First-principles data

Q: What does TASK give for O-vacancy defect near the interface of an amorphous Al₂O₃ film on amorphous In₃GaZn₂O₈ (d = 2.8 Å from interface 2 into a-In₃GaZn₂O₈, first shell 1 Ga / 1 In / 1 Zn) (remark: one site in one model; the glass itself may hold the carrier; includes a wider rearrangement of the stack; not converged with the cell's size; a lower structure may be missing; the same calculation in HSE06 missed its lab check)?
A: The defect level (+2/0) above EV of a-In₃GaZn₂O₈ is 1.90 eV.

Task: estimate the HSE06 + one-dimensional multiphonon theory result for N on O's site in InGaZnO4 in P2/m (with its cations ordered, on the O site with 2 Ga + 2 Zn neighbours at a mean 1.99 Å, net spin 2 μB at charge +3 and 1 μB at charge +2) (remark: one charge is never the lowest (negative U); the spin is unsure; an unsure charge correction; the repulsion is overstated; such values missed their lab check badly, and real capture can be far faster).
Answer: direct MPE hole capture cross section at room temperature (initial charge +2) 4.5e-22 cm², direct MPE hole capture cross section at 150 K (initial charge +2) 7e-24 cm², direct MPE hole capture cross section at 450 K (initial charge +2) 3.1e-21 cm², hole capture coefficient Cp at room temperature by direct multiphonon capture, initial charge state +2 3.7e-15 cm³/s and activation energy of the hole capture cross section near 300 K for charge state +2 0.13 eV

Task: estimate the B3LYP-D4/C-PCM result for intermediate 2 of the GeCl₃-OGeH₃ + HF₂⁻ reaction in water (Ge–O scission, cluster model of GeO₂) (3 further explicit waters, etchant at 1 mol/L, associative path; at this point: adduct).
Answer: germanium–oxygen separation along the bond to the leaving group 1.876 Å, d(Ge–F) of the new bond 1.865 Å and angle between the newly formed bond and the leaving-group bond 88 °

Q: What does PBEsol ΔSCF on r2SCAN+rVV10 geometries give for a surface W atom (bonded to 10 W, and to Br of the adsorbate; level with the adsorbate-free surface's top heavy atom; one of 2 alike) beside reacted HBr (split into Br (on W) and H (on W)) on bare W(110) (coverage 0.88 per nm²) (remark: its lab check passed, but had no case like this; other products may be lower)?
A: The W 4f7/2 core-level binding energy (CLBE, Fermi-level reference, aligned to one measured peak) is 31.23 eV and the XPS chemical shift of W 4f7/2 from the substrate component is -0.16 eV.

Q: What does r2SCAN+rVV10 give for Nb,N-codoped polar orthorhombic HfO₂ (Pca2₁) with Nb on 12.5% of cation sites and N on 6.25% of anion sites (at zero stress, one Hf₂₈Nb₄O₆₀N₄ SQS realization, spatially uniform switching, roles of polar and spacer layers exchanged)?
A: The mean anion displacement relative to the cations is 0.568 Å and the path-averaged dynamical charge of the anion is -2.00 e.

Q: What does rev-vdW-DF2 give for Mo(CH₂CHCH₂)(CH₂CHCH) on the (110) surface of molybdenum (remark: some starts fell apart, so it may be short-lived)?
A: The Bader charge on the adsorbate (net) is -1.59 e, the adsorption-induced work function shift Δφ for a surface area of 1.12 nm² per adsorbate is -0.86 eV and the highest adsorbate normal-mode frequency (harmonic approximation) is 3055 cm^-1.

Q: What does r2SCAN-D4//ωB97X-D3(BJ) give for gaseous MnO⁺ (quintet, cation of: manganese monoxide)?
A: The E_elec(S=3) − E_elec(S=2) is 0.58 eV.

Task: estimate the HSE06 ΔSCF on r2SCAN geometries result for an O atom (neighbours In at 2.06 Å (which has 6 O), In at 2.06 Å (6 O), In at 2.10 Å (6 O)) in amorphous In2O3 (defect-free, quenched sample 3) (remark: not checked against measurements; a learned potential made the glass).
Answer: XPS chemical shift ΔEb of the O 1s level relative to its mean in the defect-free film -0.54 eV

Q: What does PBE0-D3(BJ) give for the gas-phase reaction MoCl4(PMe3)2 → MoCl4(PMe3) + PMe3 (remark: this method missed its lab check)?
A: The bond dissociation enthalpy (BDE) at 298 K is 134.6 kJ mol⁻¹ and the ΔS(298 K, 1 bar) for the reaction is 157 J/(mol K).

Task: estimate the one-shot HSE06 on r2SCAN+rVV10 orbitals and geometries result for a free-standing (111) slab of monoclinic (P21/c) HfO₂ with 5 cation layers (1 NH₃ adsorbed on each surface per 49 Å² cell) (remark: not checked against measurements; sensitive to the arrangement of H; the k-mesh can miss a band edge).
Answer: mean electron affinity χ of the two faces, referenced to the bulk conduction band minimum 1.12 eV

Q: What does PBEsol (partly with r2SCAN force constants) + T-matrix give for Ga-site Ni in cubic gallium arsenide (net charge: -1, number of unpaired electrons: 2) (remark: not checked against measurements; the defect's scattering is probably a little low; a weak resonance can come from the cell's size; leaves out scattering by the defect's spin or reorientation; from a small supercell, whose images affect the defect strongly; sensitive to a small gap between the defect's levels)?
A: The frequency of resonant phonon scattering is 1.1 THz.

Task: estimate the a mean-field microkinetic model on r2SCAN+rVV10//rev-vdW-DF2 (worse than guessing on published processes) result for rhodium thermal ALD on Rh(111), metal precursor [RhCl(PF₃)₂]2, co-reactant O₂ (doses: 10 Pa for 2 s then 100 Pa for 10 s, with 5 s purges) (remark: this model missed its lab check; the slab's lower magnetic state isn't used; no growth of Rh; that may be false, as this functional puts deposition too far uphill).
Answer: net number of Rh atoms deposited per unit area per cycle at 100 °C 0.00 atoms/nm²

Task: estimate the PBE0-D3(BJ)//ωB97X-D3(BJ) result for gaseous HfF2Cl2 (name: dichlorodifluorohafnium) (remark: not checked against measurements).
Answer: IE_v 11.93 eV, adiabatic ionisation potential (AIP) 11.40 eV, adiabatic electron affinity (EA_a) 0.82 eV and E(neutral) − E(anion) at the anion's equilibrium geometry 2.37 eV

Q: What does HSE06 ΔSCF on r2SCAN geometries give for a Zn atom (neighbours O at 1.95, 1.97 and 2.03 Å; H at 1.64 Å; nearest metal Zn at 2.82 Å; 1.64 Å from the defect) at an O vacancy holding one H (charge -1; as H on metal; the missing O was bonded to 2 In and 2 Zn; nearest metals Zn at 1.8 Å, In at 2.0 Å, In at 2.3 Å, Zn at 2.4 Å and Zn at 3.3 Å) in amorphous InZnO_x (In/Zn = 1/3) (remark: not checked against measurements; a learned potential made the glass; it may ionize in a larger cell; metals trap two of the electrons, and in HSE06 such forms are almost never as stable as charge +1; without the cell's charged background, about 0.2 eV higher per unit of positive charge)?
A: The XPS chemical shift ΔEb of the Zn 2p level relative to its mean in the defect-free film is 0.32 eV.

Task: estimate the scalar-relativistic r2SCAN result for an isolated pair of neutral Ti and Ir atoms (lowest electronic state found, head-on collision, by centre-of-mass energy) (remark: not checked against measurements; r2SCAN's free Ti atom has a configuration that isn't the lowest in CCSD(T); lacks spin-orbit coupling, which matters here).
Answer: classical turning point at 1 eV 1.546 Å, classical turning point at 3 eV 1.507 Å, classical turning point at 10 eV 1.409 Å, classical turning point at 30 eV 1.263 Å and classical turning point at 100 eV 1.052 Å

Task: estimate the binary-encounter-Bethe (BEB) theory on Hartree-Fock orbitals with an ωB97M-V threshold result for gaseous ZnMe(O2CH) (name: (formato)(methyl)zinc) (remark: not checked against measurements).
Answer: Maxwellian-averaged ionization rate coefficient at an electron temperature of 2 eV 1.3e-16 m³/s, Maxwellian-averaged ionization rate coefficient at an electron temperature of 3 eV 1.2e-15 m³/s, Maxwellian-averaged ionization rate coefficient at an electron temperature of 5 eV 9.3e-15 m³/s and Maxwellian-averaged ionization rate coefficient at an electron temperature of 10 eV 5.5e-14 m³/s